Calculated properties

formula, space group, system, functional, remark, substitution energy E_sub [eV]
In7Mg, No. 225, "Ca substitutional on Mg, substituted fraction x = 1/4", PET-OMAD-S (machine-learned potential), -, -1.1
RhY2Si3, No. 194, "Zr substitutional on Y (next to 12 Si), substituted fraction x = 1/8", PET-OMAD-S (machine-learned potential), -, 0.3
Al9Mn3Si, No. 194, "Ag substitutional on Mn, substituted fraction x = 1/6", r²SCAN+rVV10, -, 2.1
Cu3SbTe4, No. 31, "Bi substitutional on Sb, substituted fraction x = 1/4", r²SCAN+D4, -, -0.1
Zr5Ga3O, P63/mcm, "Pb substituting for Zr (17-fold site), 1 in 20", r²SCAN+SOC, doubtful: it includes the strain energy of another functional's geometry, 2.4
CaCu3O4, Cmmm, "Ba substituting for Ca, 1 in 4", HSE06 hybrid DFT, doubtful: it includes the strain energy of another functional's geometry, 0.5
CuAgSrSi2, No. 119, "Pb substitutional on Si, substituted fraction x = 1/10", r2SCAN meta-GGA, -, 0.5
Ga2MnBaGe, No. 10, "Cd substitutional on Ga, substituted fraction x = 1/12", r2SCAN meta-GGA, -, 0.5
SnV12Ge3, No. 47, "Al substitutional on Ge (site 2 of 2), substituted fraction x = 1/6", OFR2, doubtful: it includes the strain energy of another functional's geometry, 0.8
β-PbO2, No. 136, "Br substitutional on O, substituted fraction x = 1/16", r2SCAN meta-GGA, -, 1.6
Al3Ni2Pt, No. 123, "Pb substitutional on Al (14-fold site), substituted fraction x = 1/12", OFR2, doubtful: it includes the strain energy of another functional's geometry, 2.8
Ag3AsO4, P-43n, "Cu substituting for As, 1 in 4", HSE06 hybrid DFT, doubtful: it includes the strain energy of another functional's geometry, 7.7
PdTiTe4, No. 164, "Pb substitutional on Ti, substituted fraction x = 1/4", HSE06 hybrid DFT, doubtful: it includes the strain energy of another functional's geometry, 2.1
RbICl, No. 2, "Ca substitutional on Rb, substituted fraction x = 1/10", BEEF-vdW, doubtful: it includes the strain energy of another functional's geometry, -1.3
Co3ZrB2, No. 191, "Ga substitutional on B, substituted fraction x = 1/12", DFT (PBEsol), -, 1.0
AlPd3Pt4, No. 12, "Ga substitutional on Al, substituted fraction x = 1/4", optB88-vdW, doubtful: it includes the strain energy of another functional's geometry, 1.1
hP12-WB2, No. 194, "Au substitutional on W, substituted fraction x = 1/16", DFT (PBEsol), -, 3.9
Mg3Cd3SSe5, Cm, "Li substituting for Mg (site 2 of 3), 1 in 9", r2SCAN meta-GGA, -, 1.8
GaTi6Si, No. 187, "Al substitutional on Si, substituted fraction x = 1/6", HSE06 hybrid DFT, -, 0.7
L12 AlNi3, -, "Pb substitutional on Ni, substituted fraction x = 1/24", DFT-LDA, doubtful: it includes the strain energy of another functional's geometry, 1.7
rock-salt NbC, Fm-3m, "Sb substituting for Nb, 1 in 16", HSE06 hybrid DFT, -, 6.4
TiSn2S2Se4, P-3m1, "I substituting for Se (next to 3 Ti), 1 in 16", DFT-LDA, doubtful: it includes the strain energy of another functional's geometry, -0.5
Pd5ZnBi, P4/mmm, "P substituting for Bi, 1 in 4", r2SCAN meta-GGA, -, -0.2
Hf3Ge2, No. 127, "Au substitutional on Ge, substituted fraction x = 1/12", TM, doubtful: it includes the strain energy of another functional's geometry, 1.4